At the r²SCAN+rVV10 level, monoclinic CuAu3Ga3AlTe8 (space group P2) shows a net magnetic moment μ of 0.00 μ_B/atom.

At the r²SCAN+U level, triclinic FeMoO4 (space group P-1) shows a net magnetic moment μ of 0.00 μ_B/atom.

At the r²SCAN+U level, tetragonal CsCuO (space group I4/mmm) shows a net magnetic moment μ of 0.00 μ_B/atom.

According to r²SCAN, tetragonal LaAg4Cd7 (space group I-4) has a net magnetic moment μ of 0.00 μ_B/atom.

According to r²SCAN, orthorhombic Mg2ReC2 (space group Pnma) has a net magnetic moment μ of 0.00 μ_B/atom.

According to r²SCAN, tetragonal LiMgCoNiGe2 (space group P4mm) has a net magnetic moment μ of 0.00 μ_B/atom.

At the r²SCAN+D4 level, trigonal GeSb4Te4 (space group P-3m1) shows a net magnetic moment μ of 0.00 μ_B/atom.

At the r²SCAN+rVV10 level, triclinic InO(NO3) (space group P-1) shows a net magnetic moment μ of 0.00 μ_B/atom.

At the HSE06+D3 level, cubic Cs2S (space group Fm-3m) shows a net magnetic moment μ of 0.00 μ_B/atom.

According to r²SCAN, rhombohedral Pd5SbTe4 (space group R-3m) has a net magnetic moment μ of 0.00 μ_B/atom.

According to r²SCAN+U, tetragonal Li3VO4 (space group I-42m) has a net magnetic moment μ of 0.00 μ_B/atom.

At the r²SCAN level, monoclinic NiO2 (space group P2/m) shows a net magnetic moment μ of 0.00 μ_B/atom.

At the r²SCAN level, monoclinic Ti2Nb3Co4CuGe5 (space group C2) shows a net magnetic moment μ of 0.00 μ_B/atom.

According to r²SCAN+rVV10, monoclinic Zr3OS5 (space group Cm) has a net magnetic moment μ of 0.00 μ_B/atom.

According to r²SCAN, monoclinic Gd2CuTiO6 (space group P21/m) has a net magnetic moment μ of 0.00 μ_B/atom.

At the HSE06 level, monoclinic LiAgTiO3 (space group C2/m) shows a net magnetic moment μ of 0.00 μ_B/atom.